compound	symmetry	case	method	remark	result
isolated system of one neutral aluminum atom and one neutral hafnium atom	-	spin treatment: unrestricted, state: lowest found	scalar-relativistic ωB97M-V	unlike r2SCAN's	Nα − Nβ at R = 0.6 Å 1; Nα − Nβ at R = 1.1 Å 1
Hf0.5Zr0.5O2:Lu,Ta (6.25 and 6.25 cat%, respectively) in the monoclinic P21/c phase	-	fully relaxed, single Hf14Zr14Lu2Ta2O64 SQS	r²SCAN+rVV10	-	mean Bader charge on Lu atoms 2.21 e; mean Bader charge on Hf atoms 2.72 e; mean Bader charge on Zr atoms 2.68 e; mean Bader charge on Ta atoms 3.04 e; mean Bader charge on O atoms -1.35 e
NiSi	Pnma, orthorhombic	diffusion of interstitial phosphorus, host Ni pushed off its site and replaced by P in the relaxed initial state	RPBE on rescaled r²SCAN geometries	not checked against measurements; reaching this path from the most stable site may cost more	migration energy Em within the (001) plane excluding ZPE 1.63 eV; Em in the (001) plane (incl. r2SCAN ZPE) 1.62 eV
ZrO2(-111) (monoclinic, hydroxylated, bridging OH at 4.5 nm⁻²)	-	N atom (bonded to 2 C and Si, and to Zr of the surface; one of 2 alike) of intact adsorbed SiMe2(NMe2)2, coverage 0.75 × 10¹⁴ cm⁻²	HSE06 ΔSCF on r²SCAN+rVV10 geometries	not checked against measurements; a bond of the surface opens	N 1s core-level shift with respect to N bound to 2 C and Si in gaseous bis(dimethylamino)dimethylsilane 0.28 eV
the reaction CHCHCCO* → CHCHC* + CO* on Ru(10-15)	-	-	rev-vdW-DF2	-	C–C distance at the transition state (breaking bond) 1.65 Å; magnitude of the TS imaginary frequency with the slab atoms held fixed 198 1/cm; total net Bader charge of the adsorbed species in the TS geometry -1.13 e; zero-point energy contribution to the forward activation barrier -0.06 eV
(101) surface of tetragonal (P42/nmc) HfO2	-	indexed on the primitive cell, with water at a chemical potential of -1.5 eV from a free molecule's energy at 0 K, lowest termination found	r²SCAN+rVV10	not checked against measurements	water coverage 2.2 H2O per nm²
4H-SiC	-	silicon vacancy next to phosphorus on the carbon site, most stable geometry for each charge state	HSE06 hybrid DFT	not checked against measurements	ΔV_rel (q = -3, EF = EV) 9.7 Å3; relaxation volume ΔV_rel of the -3 charge state, Fermi energy at the conduction band edge 8.6 Å3; ∂E^f/∂ε_biax, (001) plane, tensile ε > 0, q = -3, EF = VBM -269 meV/%; rate of change of formation energy with axial tensile strain, stress applied along [100] only, charge -3, electron chemical potential at the valence band maximum -106 meV/%
gaseous Sn(SH)3	-	name: tris(sulfanyl)tin	ωB97X-D3(BJ)	-	Hirshfeld partial charge on tin 0.34 e; Hirshfeld partial charge on each hydrosulfide ligand -0.11 e; integrated spin density on the Sn atom (Hirshfeld partitioning) 0.52; Hirshfeld spin population on each sulfanyl ligand 0.16
clean Cu(111)	-	reaction benzotriazole → C6H4N3* + H* (by N-H scission), lateral cell area 0.88 nm², under 10 Pa of gas	transition-state theory on optB88-vdW//r²SCAN+rVV10	r2SCAN+rVV10 missed its lab check on sticking probabilities	Arrhenius parameter Ea for the rate constant from the adsorbed state at 250 °C 0.65 eV; base-10 logarithm of the unimolecular rate constant from the adsorbed state in s⁻¹ at 250 °C 6.8; log10 of the rate constant of the reverse reaction in s⁻¹ at 250 °C 4.8; log10 of the reaction probability at 250 °C -3.2
dissociative ionization of gas-phase PdOCl by electron impact to give PdCl⁺ + O + 2e⁻	-	-	PBE0-D3(BJ)//ωB97X-D3(BJ)	not checked against measurements	0 K thermochemical threshold energy 12.21 eV
α-cristobalite SiO2(101) surface with 4.9 single silanol groups per nm²	-	band of the antisymmetric N-C stretch of CH3 bonded to N (mixed with the rock of CH3 bonded to N; the higher in wavenumber of 2 such; one mode per cell) at the reacting site before the step O-Hf(C5H5)(NMe2)2* → O-HfH(C5H5)(NMe2)* + MeN=CH2 (earlier: HfCp(NMe2)3 binds at O-H and loses NMe2 as HNMe2), in-plane cell area of 1.6 nm²	rev-vdW-DF2	-	average length of the stretching bonds 1.454 Å
isolated slab of 6 cation layers cleaved from bulk brookite TiO2 parallel to (001)	-	indexed with a = 9.2 Å, b = 5.4 Å, c = 5.1 Å, coverage of 2 HF per 50 Å² on each surface	r²SCAN on r²SCAN+rVV10 geometries	not checked against measurements	specific surface energy (mean of both faces, relative to the crystal and free HF at 0 K) 0.0 J/m²; ΔE_ads per HF vs. the bare slab (exothermic if negative) -1.716 eV
intermediate of the gas-phase ligand exchange Ti(N(CH3)2)2Cl2 + AlH3 → TiH(N(CH3)2)Cl2 + AlH2(N(CH3)2)	-	singlet, both breaking and forming bonds present	PBE0-D3(BJ)//ωB97X-D3(BJ)	not checked against measurements	enthalpy relative to the separated reactants at 298 K -134.6 kJ mol⁻¹
clean W(110)	-	reaction SiH(NMe2)3 → Si(NMe2)3* + H* (SiH(NMe2)3 = tris(dimethylamino)silane) at a full inhibitor layer of aniline (bound by aniline → C6H6N* + ½ H2; 2.0 per nm²), lateral cell area 1.48 nm², under 10 Pa of gas	transition-state theory on optB88-vdW//r²SCAN+rVV10	not checked against measurements; with estimated vibrations	log10 of the rate constant of the reverse reaction in s⁻¹ at 250 °C 8.8; log10 of the reaction probability at 250 °C -5.4
amorphous InGaZnO_x (In/Ga/Zn molar ratio 1/1/2)	-	O atom (bonded to 1 In, 1 Ga and 2 Zn; 2.95 Å from the defect) at interstitial H (charge -1; as H on metal; nearest metals Zn at 1.7 Å, Zn at 1.8 Å, Ga at 2.2 Å, Zn at 2.9 Å and Zn at 3.1 Å)	HSE06 on r²SCAN geometries	such values missed their lab check; a learned potential made the glass; usually not the lowest form at this charge; includes a lasting rearrangement of the glass	C_Q (e²qQ/h) of ¹⁷O 2.50 MHz
gas-phase reaction SiMe3(OiPr) → SiMe2(OiPr) + Me	-	-	a collision-limit estimate on PBE0-D3(BJ)	not checked against measurements	log10 of an upper bound on the high-pressure rate constant in s⁻¹ at 200 °C -22.6; log10 of an upper bound on the high-pressure rate constant in s⁻¹ at 300 °C -15.4; log10 of an upper bound on the high-pressure rate constant in s⁻¹ at 400 °C -10.3